Simulation summary

Within ωB97M-V/SMD//B3LYP-D4 with no outer waters, the aqueous [Au(CH3N5)2(OH)2]⁺ ion (square planar, singlet, ligand bound by 2 ring N, protonated at ring N ×2; ligand, in any protonation state: 5-aminotetrazolate) is found to have an IAO charge on Au of 1.44 e, a mean intrinsic atomic orbital charge per 5-aminotetrazolate ligand of 0.29 e, an average IAO charge per hydroxide ligand of -0.51 e and an IAO partial charge of the most positively charged hydrogen atom of 0.403 e.
Within HSE06 on r2SCAN geometries, a Zn atom (bonded to 4 O at 1.91 to 2.05 Å) in Ga-Zn-O in the amorphous phase (Ga:Zn at. ratio 2:1) (no defects, quench #4) (remark: such values missed their lab check; a learned potential made the glass; the sign means little, as η is near 1) is found to have a nuclear quadrupole coupling constant C_Q of ⁶⁷Zn of -16.7 MHz.
A Ga atom (neighbours O at 1.79, 1.84, 1.86 and 1.90 Å; nearest metal Ga at 3.00 Å; 4.54 Å from the defect) at an O vacancy holding one H (charge 0; as H on metal; the missing O was bonded to 2 Ga and 1 Zn; nearest metals Ga at 1.6 Å, Ga at 1.9 Å, Zn at 2.3 Å, Ga at 3.0 Å and Ga at 3.3 Å) in amorphous Ga-Zn oxide (Ga:Zn = 5:1) was studied in DFT (r2SCAN) (remark: not checked against measurements; a learned potential made the glass; this method's Ga and In couplings were 30 to 70% too small in two measured radicals; the isotropic part lacks core polarization; this form is never the stable one in HSE06), where its A_iso(⁶⁹Ga) equals 82.7 MHz, its gallium-69 principal hyperfine value of least magnitude equals 79.8 MHz, its ⁶⁹Ga hyperfine principal value (intermediate in magnitude) equals 80.0 MHz and its largest-magnitude principal value of the ⁶⁹Ga hyperfine tensor equals 88.3 MHz.
Within hybrid DFT (HSE06), a magnesium-for-aluminum substitution complexed with a magnesium-for-aluminum substitution in wurtzite AlN (No. 186) (charge +1, spin 3/2, about C1 symmetry, nucleus: Mg with 4 N at 1.97 to 2.13 Å, part of the defect, 2.05 Å from the atom with the most spin) (remark: the isotropic part lacks core polarization) is found to have a principal value of A(²⁵Mg) with the lowest magnitude of 3.60 MHz, a ²⁵Mg HFC principal component Aii (middle in magnitude) of 5.13 MHz and a magnesium-25 hyperfine interaction along the principal axis of strongest coupling of 6.46 MHz.
PtAl2 (No. 225) (fluorite structure, [111] tension superimposed on a constant hydrostatic tension of 2 GPa, other stress components relaxed, stress and strain relative to the hydrostatic state) was studied in RPBE, where its true stress at 1% tensile strain equals 1.15 GPa, its true stress at 2.5% tensile strain equals 2.70 GPa, its true stress at 5% tensile strain equals 5.23 GPa, its true stress at 7.5% tensile strain equals 7.45 GPa, its true stress at 10% tensile strain equals 9.29 GPa and its true stress at 12.5% tensile strain equals 10.6 GPa.
Within DD-r2SCAN, a gallium-for-silicon substitution complexed with a sulfur-for-oxygen substitution in alpha-quartz SiO2 (global-minimum configuration found for each charge state) (remark: depends on the cell's size; not checked against measurements) is found to have a ∂(ε(+1/0) − E_VBM)/∂P of 203 meV/GPa and a pressure coefficient of the (+1/0) transition level relative to the conduction band, as depth below the CBM of -74 meV/GPa.
Within DFT (r2SCAN), an added Mo atom in a-Y2O3 (total cell charge 0, mean over cells of the lowest-energy site) (remark: not checked against measurements; a learned potential made the glass; charge or spin leaves the guest in some cells; the glass settled further in some cells) is found to have an E_sol vs. bulk Mo of 3.53 eV and an insertion energy relative to an isolated Mo atom of -2.09 eV.
Within ωB97M-V/SMD//B3LYP-D4, neutral aqueous hydrolysis of Al(OH)2(H2O)–NHAl(OH)2(H2O) (a cluster mimicking AlN) at the Al–N bond (microsolvated by 3 additional waters, hydrolysis in pure water) (remark: this method missed its lab check; the metal has fewer neighbors than in many solids, so may react far more easily than its film; the metal may hold too few waters; ωB97M-V's barriers on metals are below measured ones; forms with a further bridge, which can be much lower, were left out) is found to have a gas-phase electronic contribution to the activation free energy at 25 °C of 27.3 kJ mol⁻¹, a continuum solvation component of the Gibbs free energy barrier at 25 °C of 31.1 kJ mol⁻¹, a thermal contribution to the activation enthalpy (excluding zero-point energy) at 25 °C of -3.4 kJ mol⁻¹ and an entropy term (-TΔS) of the free energy barrier at 25 °C of 7.6 kJ mol⁻¹.
Within optB86b-vdW on r2SCAN geometries, an iridium-for-silicon substitution in TaSi2 (No. 180) (Δμi ≤ 0 and vacancy E_f ≥ 0 as the only bounds on the rich limits, no limits from other compounds) (remark: not checked against measurements) is found to have a solution energy of Ir under Ta-rich conditions, relative to bulk Ir of 0.20 eV and a solution energy of Ir under Si-rich conditions, relative to bulk Ir of 0.88 eV.
Within r2SCAN-D4/SMD//B3LYP-D4 with no outer waters and a literature proton hydration energy, the dissociation of [Fe(C6H5O2)(H2O)4]⁺ into [Fe(C6H4O2)(H2O)4] and H⁺ in aqueous solution (ligand, in any protonation state: catecholate) (remark: the same calculation in ωB97M-V/SMD missed its lab check; the method's mean absolute error on like measurements is 4.0 log units) is found to have a pK_a at 25 °C of 6.9.
Within HSE06 on r2SCAN+rVV10 geometries, zinc blende Al0.67Sc0.33N co-doped with 4.17% Ca and 4.17% Hf on the cation sites (σ = 0, single SQS configuration, Al28Sc16Hf2Ca2N48) (remark: not checked against measurements) is found to have a highest occupied level relative to that of the wurtzite phase, aligned at the anions of 0.15 eV and a conduction-band offset relative to the wurtzite phase, aligned at the anions of -0.50 eV.
Within RPBE on r2SCAN geometries, an extra Si atom in amorphous Ti37Al27C36 (relaxed from the largest voids, mean over sites) (remark: the same calculation in r2SCAN missed its lab check; a learned potential made the glass; an estimate, as the glass settled further at some sites; single hops understate the barrier to diffusion) is found to have a dissolution energy at the saddle point of the lowest-barrier hop, relative to bulk Si of 1.42 eV.